Relaxed structures from a DFT study of a C vacancy near the interface of nitrided SiO2 on the polar faces of 4H-SiC

They can include metastable forms and reference structures, such as a clean host or a free molecule. Learned potentials proposed many of the starting structures, and made any amorphous part.

A periodic cell (C82H3N13O62Si122, charge -1, net moment 1 μB), relaxed in r2SCAN:
282
Lattice="11.0972 0 0 -0.4268 11.089 0 -0.4669 -0.38 26.8402" pbc="T T T"
C 8.015 0.719 0.554
C 2.028 2.05 0.715
C 0.27 7.965 0.7
C 10.151 2.969 0.793
C 3.414 7.291 0.756
N 5.012 1.414 0.935
N 7.149 3.546 0.937
C 1.244 5.085 0.874
N 8.394 8.829 0.883
N 5.418 9.7 0.88
N 10.563 10.989 0.906
N 4.164 4.253 0.958
N 9.249 5.862 0.993
N 2.473 10.267 0.958
Si 5.885 4.745 1.163
Si 9.751 1.161 1.308
Si 5.223 7.967 1.345
Si 10.061 9.297 1.29
Si 7.131 10.035 1.26
Si 1.586 0.328 1.378
Si 6.704 1.896 1.354
Si 3.75 2.598 1.364
Si 0.782 3.356 1.419
Si 8.786 4.184 1.414
Si 2.984 5.522 1.437
Si 7.877 7.115 1.413
Si 2.066 8.557 1.355
Si 4.149 10.811 1.382
Si -0.162 6.272 1.462
C 9.696 1.163 3.216
C 6.718 1.884 3.243
C 5.867 4.901 3.158
C 2.009 8.525 3.249
C 10.139 9.266 3.214
C 7.142 10.065 3.201
C 1.589 0.401 3.266
C 3.712 2.615 3.262
C 0.755 3.361 3.292
C 8.836 4.119 3.288
C 2.894 5.588 3.303
C -0.112 6.317 3.319
C 7.991 7.109 3.308
C 4.996 7.842 3.261
C 4.146 10.771 3.273
Si 5.435 3.15 3.836
Si 8.849 10.514 3.843
Si 6.284 0.172 3.884
Si 3.297 0.9 3.902
Si 0.31 1.633 3.883
Si 8.415 2.387 3.877
Si 2.462 3.859 3.91
Si 10.55 4.592 3.91
Si 7.553 5.374 3.866
Si 4.604 6.108 3.867
Si 1.602 6.811 3.903
Si 9.692 7.567 3.897
Si 6.71 8.335 3.881
Si 3.717 9.043 3.887
Si 0.731 9.76 3.876
C 6.281 0.168 5.791
C 3.296 0.904 5.799
C 0.307 1.635 5.781
C 8.42 2.378 5.778
C 5.441 3.136 5.755
C 2.452 3.862 5.798
C 10.554 4.596 5.799
C 7.556 5.35 5.777
C 4.594 6.089 5.777
C 1.597 6.817 5.801
C 9.699 7.563 5.797
C 6.705 8.318 5.793
C 3.712 9.04 5.798
C 0.733 9.762 5.781
C 8.845 10.508 5.76
Si 1.588 0.397 6.396
Si 9.696 1.138 6.387
Si 6.711 1.895 6.396
Si 3.739 2.634 6.395
Si 0.741 3.363 6.401
Si 8.834 4.114 6.388
Si 5.86 4.855 6.402
Si 2.889 5.591 6.402
Si -0.12 6.33 6.404
Si 7.985 7.074 6.403
Si 5.002 7.812 6.41
Si 2.013 8.54 6.423
Si 10.124 9.282 6.407
Si 7.136 10.029 6.408
Si 4.147 10.759 6.418
C 1.588 0.39 8.284
C 9.694 1.131 8.274
C 6.709 1.892 8.3
C 3.742 2.631 8.286
C 0.741 3.363 8.291
C 8.831 4.115 8.273
C 5.854 4.847 8.305
C 2.885 5.588 8.293
C -0.127 6.332 8.29
C 7.987 7.066 8.31
C 4.996 7.801 8.313
C 2.008 8.535 8.329
C 10.123 9.285 8.31
C 7.132 10.022 8.309
C 4.144 10.754 8.32
Si -0.114 -0.081 8.931
Si 7.989 0.657 8.928
Si 5.003 1.394 8.934
Si 2.041 2.105 8.882
Si 10.097 2.865 8.861
Si 7.135 3.62 8.927
Si 4.151 4.353 8.94
Si 1.171 5.12 8.887
Si 9.272 5.829 8.927
Si 6.277 6.571 8.938
Si 8.416 8.795 8.935
Si 5.425 9.519 8.944
Si 3.293 7.304 8.955
Si 0.295 8.045 8.95
Si 2.433 10.259 8.954
C 10.088 2.86 10.718
C -0.108 -0.075 10.844
C 7.99 0.657 10.832
C 4.996 1.389 10.837
C 2.048 2.091 10.75
C 7.141 3.62 10.832
C 1.169 5.129 10.757
C 9.274 5.822 10.838
C 6.278 6.566 10.844
C 8.418 8.799 10.837
C 4.15 4.351 10.858
C 3.282 7.292 10.87
C 0.282 8.039 10.867
C 5.417 9.505 10.851
C 2.425 10.25 10.872
Si 0.735 3.357 11.154
Si 9.71 1.167 11.437
Si 6.703 1.895 11.441
Si 8.867 4.086 11.44
Si 7.992 7.068 11.44
Si 1.591 0.416 11.501
Si 3.708 2.622 11.461
Si 5.867 4.843 11.479
Si 2.848 5.562 11.493
Si -0.119 6.298 11.491
Si 4.989 7.772 11.497
Si 1.986 8.516 11.493
Si 10.12 9.301 11.479
Si 7.123 10.021 11.453
Si 4.142 10.746 11.462
C 0.735 3.347 12.882
C 9.726 1.19 13.342
C 6.686 1.901 13.315
C 7.998 7.077 13.31
C 7.114 10.027 13.344
C 3.689 2.628 13.376
C 8.9 4.069 13.37
C 5.904 4.848 13.4
C 2.827 5.521 13.441
C 4.969 7.74 13.427
C 1.967 8.502 13.385
C 10.113 9.329 13.395
C 4.137 10.727 13.357
C 1.591 0.434 13.5
C -0.131 6.271 13.455
Si 6.258 0.175 13.944
Si 0.359 1.857 13.905
Si 8.406 2.375 13.935
Si 2.214 3.753 13.897
Si -0.374 4.401 13.909
Si 7.66 5.35 13.933
Si 3.683 9 13.941
Si 8.807 10.571 13.947
Si 3.333 0.904 14.005
Si 5.424 3.142 13.992
Si 9.673 7.602 13.971
Si 6.699 8.284 13.977
Si 4.554 5.978 14.069
Si 1.563 6.746 14.094
Si 0.717 9.761 14.081
C 0.736 3.317 15.204
H 6.713 8.283 15.459
O 3.635 0.978 15.632
O 8.387 2.199 15.579
O 7.934 5.479 15.553
O 3.482 8.954 15.569
O 8.562 10.747 15.588
N 6.304 0.413 15.691
O 4.562 5.687 15.716
N 9.49 7.8 15.69
N 5.38 3.108 15.757
N 0.731 9.442 15.836
N 1.619 6.805 15.88
Si 7.925 0.756 16.198
Si 5.058 1.466 16.288
H 0.721 3.292 16.294
Si 2.127 8.445 16.304
Si 8.971 6.342 16.449
Si 5.016 4.492 16.745
O 10.341 5.461 16.708
Si -0.631 8.8 16.719
Si 0.591 6.271 17.197
O 6.131 5.144 17.743
O 0.007 7.698 17.743
O 7.921 0.844 17.78
O 3.91 3.918 17.834
O 8.217 6.767 17.788
O 2.581 8.406 17.833
O 4.896 1.497 17.902
O 9.772 9.72 17.859
O 1.109 5.661 18.634
Si 6.875 6.323 18.563
Si 3.989 2.568 18.746
O 5.929 7.633 18.715
O 0.244 0.682 18.905
O 2.504 1.979 18.979
Si 7.594 0.35 19.274
O 6.003 10.304 19.303
Si 9.992 10.478 19.27
Si 2.437 8.846 19.366
O 2.039 10.413 19.353
Si 1.71 0.737 19.603
O 8.965 -0.275 19.824
Si 5.507 8.81 19.751
O 7.436 5.789 19.977
O 3.915 8.766 20.006
O 7.355 1.692 20.134
Si 0.657 6.369 20.067
O 1.385 7.845 20.098
O 4.651 2.759 20.193
O 10.118 6.17 20.237
O -0.39 9.814 20.604
Si 8.771 5.444 20.835
O 8.888 3.809 20.881
O 6.197 8.424 21.145
O 1.461 0.831 21.214
Si 7.873 2.63 21.363
O 1.248 5.671 21.403
Si 5.097 2.529 21.726
O 6.506 3.318 21.935
Si 0.235 10.65 21.878
O 5.441 0.993 22.142
O 8.475 5.94 22.336
O 7.724 10.195 22.251
O 8.583 1.698 22.48
Si 6.601 9.082 22.55
O 3.87 2.975 22.654
O 10.564 0.047 22.825
O 1.285 9.849 22.822
Si 8.988 0.23 23.045
Si 1.338 5.747 23.016
O 5.347 9.77 23.291
O 1.735 4.263 23.489
O 2.483 6.781 23.501
O 7.129 7.917 23.477
Si 5.301 0.196 23.553
O -0.038 6.172 23.738
Si 7.701 6.439 23.655
O 3.739 0.172 23.884
Si 3.085 3.524 23.949
O 6.539 5.415 24.113
Si 2.082 10.272 24.188
O 8.628 -0.029 24.613
O 4.102 4.538 24.642
O 6.164 0.866 24.767
O 4.717 7.103 24.849
Si 3.126 7.418 24.842
O 8.731 6.614 24.864
O 2.71 8.968 24.886
O 2.597 2.407 24.996
Si 5.249 5.568 25.072
Si 10.204 6.064 25.119
O 1.527 0.017 25.162
O -0.068 2.077 25.206
O 8.299 2.36 25.32
O 10.036 4.458 25.405
Si 7.618 0.869 25.534
Si 1.401 1.558 25.689
Si 9.758 2.906 25.815
O -0.188 7.153 26.128
O 2.602 6.677 26.188
H 0.829 4.703 26.624
O 5.572 5.271 26.614

A periodic cell (C82H3N13O62Si122), relaxed in r2SCAN:
282
Lattice="11.0972 0 0 -0.4268 11.089 0 -0.4669 -0.38 26.8402" pbc="T T T"
C 8.011 0.734 0.544
C 2.007 2.044 0.709
C 3.426 7.276 0.743
C 0.266 7.971 0.691
C 10.131 2.992 0.773
N 5.002 1.389 0.928
N 7.111 3.531 0.936
N 4.103 4.214 0.938
C 1.197 5.096 0.858
N 8.424 8.897 0.875
N 5.442 9.665 0.878
N 10.567 11.01 0.898
N 9.129 5.905 0.987
N 2.474 10.259 0.952
Si 5.783 4.639 1.18
Si 9.746 1.178 1.301
Si 10.093 9.334 1.29
Si 7.138 10.082 1.258
Si 1.587 0.331 1.375
Si 6.692 1.875 1.353
Si 3.717 2.556 1.362
Si 0.762 3.359 1.412
Si 8.752 4.178 1.403
Si 2.946 5.52 1.43
Si 7.92 7.268 1.413
Si 5.233 7.951 1.35
Si 2.069 8.555 1.357
Si 4.151 10.787 1.377
Si -0.214 6.291 1.45
C 5.863 4.906 3.115
C 9.695 1.169 3.204
C 6.713 1.877 3.237
C 5.006 7.836 3.242
C 2.01 8.52 3.244
C 10.143 9.271 3.208
C 7.143 10.07 3.194
C 1.589 0.399 3.259
C 3.706 2.606 3.253
C 0.747 3.361 3.281
C 8.826 4.121 3.27
C 2.885 5.582 3.288
C -0.13 6.316 3.301
C 7.983 7.118 3.288
C 4.148 10.761 3.264
Si 5.431 3.138 3.83
Si 8.852 10.521 3.844
Si 6.281 0.17 3.888
Si 3.296 0.892 3.903
Si 0.309 1.632 3.88
Si 8.411 2.386 3.874
Si 2.455 3.852 3.906
Si 10.543 4.59 3.904
Si 7.551 5.376 3.858
Si 4.596 6.105 3.854
Si 1.592 6.808 3.896
Si 9.695 7.574 3.898
Si 6.709 8.346 3.894
Si 3.717 9.04 3.884
Si 0.734 9.761 3.879
C 5.439 3.14 5.74
C 6.28 0.168 5.786
C 3.297 0.9 5.792
C 0.307 1.634 5.773
C 8.418 2.38 5.768
C 2.449 3.86 5.788
C 10.549 4.596 5.787
C 7.551 5.355 5.759
C 4.591 6.088 5.759
C 1.591 6.814 5.789
C 9.695 7.566 5.788
C 6.704 8.321 5.788
C 3.714 9.034 5.787
C 0.734 9.762 5.776
C 8.845 10.51 5.753
Si 1.587 0.397 6.397
Si 9.695 1.14 6.386
Si 6.709 1.897 6.394
Si 3.736 2.633 6.392
Si 0.737 3.363 6.399
Si 8.83 4.116 6.383
Si 5.856 4.857 6.398
Si 2.885 5.589 6.397
Si -0.124 6.329 6.402
Si 7.983 7.076 6.405
Si 5 7.809 6.41
Si 2.012 8.537 6.421
Si 10.123 9.285 6.409
Si 7.137 10.034 6.411
Si 4.146 10.757 6.418
C 1.588 0.39 8.278
C 9.693 1.133 8.267
C 6.707 1.893 8.291
C 3.741 2.631 8.277
C 0.74 3.364 8.282
C 8.828 4.117 8.263
C 5.853 4.848 8.294
C 2.885 5.588 8.282
C -0.129 6.333 8.282
C 7.986 7.067 8.303
C 4.996 7.799 8.305
C 2.008 8.534 8.321
C 10.123 9.285 8.304
C 7.132 10.023 8.303
C 4.143 10.752 8.313
Si -0.114 -0.08 8.931
Si 7.988 0.659 8.927
Si 5.002 1.393 8.932
Si 2.04 2.106 8.879
Si 10.095 2.867 8.858
Si 7.134 3.621 8.925
Si 4.15 4.353 8.937
Si 1.17 5.121 8.884
Si 9.271 5.829 8.926
Si 6.277 6.57 8.937
Si 0.295 8.045 8.949
Si 8.416 8.796 8.935
Si 5.424 9.518 8.943
Si 3.292 7.302 8.953
Si 2.433 10.259 8.953
C 2.048 2.092 10.744
C 10.088 2.861 10.711
C 1.17 5.13 10.75
C -0.108 -0.075 10.839
C 7.99 0.658 10.826
C 4.995 1.388 10.831
C 7.14 3.62 10.824
C 9.274 5.823 10.832
C 6.278 6.566 10.838
C 8.418 8.8 10.832
C 5.417 9.504 10.845
C 4.15 4.351 10.851
C 3.283 7.292 10.864
C 0.282 8.039 10.86
C 2.425 10.25 10.867
Si 0.735 3.357 11.151
Si 9.711 1.167 11.434
Si 6.702 1.896 11.439
Si 8.867 4.087 11.438
Si 7.993 7.069 11.439
Si 1.591 0.416 11.501
Si 3.708 2.622 11.46
Si 5.868 4.843 11.478
Si 2.849 5.562 11.492
Si -0.119 6.298 11.49
Si 4.989 7.771 11.496
Si 1.987 8.515 11.492
Si 10.121 9.3 11.478
Si 7.123 10.021 11.451
Si 4.143 10.746 11.462
C 0.736 3.348 12.877
C 9.727 1.19 13.334
C 6.686 1.902 13.31
C 7.999 7.077 13.307
C 7.115 10.028 13.339
C 3.691 2.628 13.372
C 8.901 4.069 13.363
C 5.905 4.848 13.396
C 2.829 5.521 13.438
C -0.13 6.271 13.45
C 4.97 7.739 13.423
C 1.968 8.501 13.381
C 10.116 9.328 13.391
C 4.139 10.727 13.355
C 1.593 0.433 13.497
Si 6.26 0.176 13.945
Si 0.36 1.857 13.901
Si 8.408 2.376 13.93
Si 2.215 3.753 13.895
Si -0.374 4.401 13.906
Si 7.661 5.351 13.931
Si 3.685 8.999 13.939
Si 8.81 10.57 13.943
Si 3.336 0.904 14.006
Si 5.425 3.143 13.993
Si 9.674 7.603 13.973
Si 6.701 8.284 13.975
Si 4.557 5.978 14.07
Si 1.564 6.744 14.093
Si 0.719 9.759 14.081
C 0.736 3.317 15.2
O 7.938 5.48 15.55
H 6.714 8.284 15.457
O 3.642 0.978 15.632
O 8.393 2.201 15.571
O 3.485 8.951 15.566
O 8.569 10.747 15.582
N 6.31 0.416 15.691
O 4.571 5.688 15.716
N 9.493 7.801 15.69
N 5.382 3.109 15.756
N 0.736 9.439 15.834
N 1.619 6.799 15.876
Si 7.934 0.759 16.193
Si 5.063 1.468 16.292
H 0.72 3.291 16.289
Si 2.131 8.438 16.301
Si 8.975 6.34 16.449
Si 5.022 4.493 16.748
O 10.346 5.458 16.705
Si -0.626 8.8 16.723
Si 0.594 6.267 17.199
O 6.143 5.132 17.748
O 0.01 7.694 17.744
O 7.947 0.847 17.774
O 3.913 3.922 17.837
O 8.226 6.76 17.793
O 2.588 8.38 17.83
O 4.905 1.507 17.908
O 9.789 9.728 17.864
O 1.108 5.655 18.638
Si 6.886 6.312 18.568
O 5.929 7.615 18.714
Si 3.991 2.574 18.751
O 0.23 0.696 18.943
O 2.51 1.971 18.98
Si 7.595 0.337 19.256
O 5.997 10.3 19.257
O 2.017 10.399 19.32
Si 9.99 10.476 19.283
Si 2.436 8.838 19.356
Si 1.714 0.73 19.603
Si 5.504 8.812 19.724
O 8.525 10.788 19.83
O 7.457 5.785 19.986
O 3.914 8.775 19.997
O 7.348 1.674 20.125
Si 0.677 6.356 20.079
O 1.39 7.839 20.104
O 4.636 2.776 20.21
O 10.143 6.149 20.287
O -0.391 9.81 20.62
Si 8.784 5.412 20.844
O 8.912 3.777 20.864
O 6.204 8.453 21.119
O 1.503 0.805 21.223
Si 7.891 2.603 21.346
O 1.307 5.663 21.408
Si 5.12 2.545 21.729
O 6.54 3.313 21.93
Si 0.257 10.637 21.884
O 5.44 0.998 22.133
O 7.797 10.113 22.296
O 8.46 5.854 22.365
O 8.583 1.654 22.464
Si 6.609 9.057 22.539
O 3.95 3.025 22.716
O 10.601 0.056 22.844
O 1.297 9.824 22.836
Si 9.02 0.203 23.048
Si 1.416 5.76 23.013
O 5.379 9.78 23.291
O 7.033 7.829 23.442
Si 5.311 0.201 23.539
O 1.818 4.297 23.544
O 2.573 6.79 23.497
O 0.037 6.192 23.734
Si 7.709 6.409 23.67
O 3.752 0.168 23.884
Si 3.153 3.538 24.011
Si 2.099 10.266 24.189
O 6.613 5.38 24.281
O 8.649 -0.016 24.624
O 6.167 0.878 24.759
O 4.169 4.503 24.793
O 8.79 6.706 24.814
Si 3.169 7.423 24.857
O 2.746 8.971 24.903
O 2.622 2.401 25.018
O 4.758 7.087 24.966
Si 10.239 6.101 25.082
O 1.536 0.017 25.161
O -0.057 2.114 25.2
Si 5.301 5.559 25.196
O 8.297 2.383 25.307
O 10.011 4.501 25.397
Si 7.623 0.886 25.511
Si 1.405 1.559 25.676
Si 9.757 2.936 25.788
O -0.171 7.169 26.126
O 2.592 6.679 26.187
H 0.794 4.708 26.609
O 5.612 5.32 26.785

A periodic cell (C82H3N13O62Si122, charge +1, net moment 1 μB), relaxed in r2SCAN:
282
Lattice="11.0972 0 0 -0.4268 11.089 0 -0.4669 -0.38 26.8402" pbc="T T T"
O 6.094 5.869 0.099
C 7.992 0.721 0.524
C 2 2.051 0.697
C 3.335 7.282 0.704
C 0.248 7.971 0.675
C 10.125 2.981 0.751
C 1.204 5.079 0.837
N 4.988 1.396 0.907
N 7.1 3.551 0.911
N 4.115 4.232 0.932
N 8.407 8.858 0.854
N 5.403 9.65 0.858
N 2.45 10.266 0.937
N 10.551 11.008 0.876
N 9.2 5.877 0.967
Si 5.785 4.659 1.223
Si 7.115 10.066 1.247
Si 9.729 1.171 1.283
Si 6.68 1.88 1.332
Si 4.992 8.017 1.348
Si 10.091 9.34 1.273
Si 1.57 0.343 1.36
Si 3.709 2.568 1.35
Si 0.753 3.348 1.401
Si 8.76 4.147 1.393
Si 2.933 5.51 1.42
Si -0.159 6.277 1.44
Si 8.133 7.212 1.41
Si 2.015 8.578 1.354
Si 4.117 10.811 1.361
C 5.852 4.895 3.128
C 1.573 0.399 3.242
C 9.681 1.164 3.185
C 6.702 1.877 3.215
C 3.695 2.607 3.238
C 7.96 7.096 3.247
C 4.985 7.822 3.206
C 1.991 8.521 3.232
C 10.128 9.268 3.185
C 7.127 10.062 3.166
C 4.132 10.764 3.243
C 0.735 3.357 3.266
C 8.819 4.114 3.253
C 2.872 5.58 3.273
C -0.131 6.309 3.286
Si 5.417 3.127 3.832
Si 8.838 10.519 3.83
Si 6.267 0.171 3.872
Si 3.278 0.895 3.893
Si 0.294 1.63 3.872
Si 8.399 2.378 3.864
Si 2.441 3.847 3.899
Si 10.536 4.582 3.898
Si 7.539 5.351 3.857
Si 4.577 6.087 3.854
Si 1.585 6.806 3.896
Si 9.699 7.57 3.885
Si 6.694 8.345 3.858
Si 3.691 9.052 3.878
Si 0.718 9.765 3.873
C 5.426 3.134 5.731
C 7.541 5.35 5.745
C 4.578 6.085 5.746
C 8.831 10.506 5.732
C 6.268 0.164 5.765
C 3.283 0.897 5.777
C 0.293 1.631 5.759
C 8.405 2.376 5.753
C 2.437 3.857 5.775
C 10.537 4.592 5.773
C 1.579 6.812 5.778
C 9.678 7.56 5.765
C 6.69 8.312 5.751
C 3.703 9.03 5.769
C 0.719 9.759 5.761
Si 1.573 0.395 6.391
Si 9.683 1.136 6.378
Si 6.698 1.892 6.388
Si 3.723 2.629 6.388
Si 0.726 3.358 6.393
Si 8.821 4.11 6.378
Si 5.844 4.851 6.392
Si 2.871 5.584 6.393
Si -0.136 6.323 6.394
Si 7.968 7.07 6.394
Si 4.988 7.804 6.399
Si 1.997 8.534 6.415
Si 10.109 9.283 6.398
Si 7.123 10.027 6.395
Si 4.135 10.756 6.409
C 1.576 0.387 8.265
C 9.681 1.127 8.253
C 6.696 1.888 8.277
C 3.729 2.627 8.265
C 0.728 3.36 8.269
C 8.817 4.113 8.25
C 5.841 4.844 8.28
C 2.873 5.585 8.271
C -0.141 6.33 8.267
C 7.973 7.064 8.284
C 4.986 7.796 8.288
C 1.998 8.532 8.307
C 10.11 9.28 8.287
C 7.119 10.017 8.283
C 4.132 10.749 8.298
Si -0.126 -0.084 8.923
Si 7.977 0.653 8.917
Si 4.99 1.389 8.926
Si 2.028 2.102 8.873
Si 10.084 2.862 8.85
Si 7.122 3.616 8.917
Si 4.138 4.349 8.932
Si 1.158 5.117 8.877
Si 9.259 5.825 8.917
Si 6.265 6.566 8.929
Si 3.281 7.299 8.945
Si 0.284 8.042 8.941
Si 8.404 8.792 8.925
Si 5.413 9.515 8.934
Si 2.421 10.256 8.946
C 2.038 2.088 10.733
C 10.078 2.857 10.699
C 1.159 5.127 10.738
C -0.118 -0.079 10.826
C 7.979 0.653 10.812
C 4.985 1.385 10.819
C 7.13 3.617 10.812
C 4.14 4.347 10.841
C 9.263 5.82 10.819
C 6.268 6.563 10.824
C 0.272 8.036 10.847
C 8.407 8.796 10.818
C 5.406 9.501 10.832
C 3.273 7.289 10.851
C 2.415 10.247 10.855
Si 0.725 3.354 11.144
Si 9.7 1.163 11.425
Si 6.692 1.892 11.432
Si 8.857 4.083 11.43
Si 7.983 7.066 11.431
Si 7.112 10.018 11.444
Si 1.581 0.413 11.495
Si 3.697 2.619 11.454
Si 5.857 4.84 11.471
Si 2.839 5.559 11.486
Si -0.13 6.295 11.483
Si 4.979 7.768 11.488
Si 1.976 8.512 11.485
Si 10.111 9.297 11.47
Si 4.133 10.743 11.456
C 0.726 3.345 12.868
C 9.717 1.187 13.322
C 6.676 1.899 13.301
C 7.99 7.075 13.296
C 7.105 10.025 13.329
C 4.13 10.725 13.347
C 3.681 2.625 13.364
C 8.892 4.067 13.351
C 5.896 4.846 13.386
C 2.82 5.518 13.429
C -0.139 6.268 13.44
C 4.961 7.737 13.412
C 1.959 8.498 13.371
C 10.106 9.325 13.38
C 1.584 0.43 13.488
Si 6.25 0.174 13.94
Si 0.35 1.854 13.892
Si 8.399 2.373 13.92
Si 2.205 3.749 13.887
Si -0.383 4.397 13.898
Si 7.653 5.348 13.924
Si 3.675 8.996 13.931
Si 8.801 10.567 13.933
Si 3.327 0.902 14.003
Si 5.416 3.141 13.987
Si 9.665 7.6 13.966
Si 6.691 8.281 13.967
Si 4.549 5.976 14.064
Si 1.555 6.741 14.088
Si 0.71 9.756 14.074
C 0.726 3.312 15.19
H 6.704 8.281 15.447
O 7.934 5.476 15.54
O 3.637 0.979 15.628
O 8.386 2.198 15.56
O 3.475 8.952 15.556
O 8.561 10.743 15.57
N 6.302 0.417 15.686
N 5.373 3.11 15.749
O 4.568 5.689 15.709
N 9.485 7.797 15.682
N 0.726 9.435 15.824
N 1.614 6.797 15.87
Si 7.928 0.756 16.184
Si 5.056 1.471 16.292
H 0.709 3.285 16.279
Si 2.122 8.437 16.295
Si 8.974 6.332 16.441
Si 5.02 4.495 16.744
O 10.346 5.452 16.693
Si -0.634 8.796 16.717
Si 0.589 6.264 17.195
O 6.148 5.126 17.743
O 0.003 7.691 17.738
O 7.947 0.842 17.765
O 3.911 3.93 17.835
O 8.236 6.746 17.791
O 2.577 8.384 17.824
O 4.907 1.52 17.911
O 9.779 9.725 17.859
O 1.098 5.652 18.639
Si 6.894 6.302 18.566
O 5.941 7.607 18.707
Si 3.992 2.587 18.756
O 0.24 0.687 18.932
O 2.516 1.974 18.986
Si 7.598 0.337 19.247
O 6.005 10.295 19.257
O 2.028 10.398 19.334
Si 9.991 10.476 19.274
Si 2.438 8.834 19.353
Si 1.721 0.729 19.599
Si 5.509 8.804 19.713
O 8.531 10.802 19.832
O 7.467 5.775 19.986
O 3.92 8.762 19.986
O 7.346 1.678 20.113
Si 0.683 6.352 20.082
O 1.395 7.834 20.107
O 4.621 2.812 20.225
O 10.153 6.149 20.326
O -0.392 9.807 20.613
O 8.935 3.77 20.87
Si 8.787 5.404 20.854
O 6.204 8.441 21.111
O 1.499 0.808 21.22
Si 7.906 2.597 21.332
O 1.337 5.653 21.407
Si 5.138 2.58 21.731
O 6.569 3.324 21.925
Si 0.258 10.634 21.871
O 5.433 1.023 22.118
O 7.817 10.074 22.302
O 8.429 5.826 22.382
O 8.579 1.63 22.451
Si 6.602 9.046 22.528
O 10.609 0.046 22.847
O 4.031 3.093 22.779
O 1.301 9.824 22.829
Si 9.027 0.183 23.032
Si 1.459 5.775 23.005
O 5.378 9.795 23.27
O 6.979 7.809 23.448
Si 5.309 0.215 23.513
O 2.611 6.825 23.478
O 1.891 4.344 23.594
O 0.078 6.199 23.731
Si 7.708 6.418 23.684
O 3.751 0.188 23.869
Si 3.218 3.578 24.07
Si 2.099 10.286 24.171
O 6.648 5.411 24.409
O 8.652 -0.02 24.616
O 6.163 0.885 24.744
O 8.823 6.76 24.787
Si 3.165 7.458 24.849
O 4.22 4.519 24.923
O 2.747 9.002 24.913
O 2.656 2.426 25.047
O 4.75 7.126 25.041
O 1.54 0.042 25.147
Si 10.253 6.114 25.054
O -0.04 2.149 25.182
O 8.296 2.385 25.292
Si 5.324 5.617 25.291
O 9.994 4.519 25.386
Si 7.62 0.886 25.48
Si 1.417 1.582 25.658
Si 9.756 2.946 25.76
O -0.168 7.171 26.123
O 2.536 6.703 26.161
H 0.796 4.694 26.588
